Simulation summary

According to MACE-MPA-0 (machine-learned potential), Ag3Pt2Sc3 (P-62m) has a formation energy from the elements of -0.72 eV/atom.
According to HSE06+D3(BJ), Nb2TiSnS8 (Cm) (remark: doubtful: it includes the strain energy of another functional's geometry) has a formation energy from the elements of -1.11 eV/atom.
At the r2SCAN meta-GGA level, CuAu3Mg4 (R-3m) shows a formation energy from the elements of -0.48 eV/atom.
According to MACE-MPA-0 (machine-learned potential), Ni5RhTi6 (C2/m) has a formation energy from the elements of -0.43 eV/atom.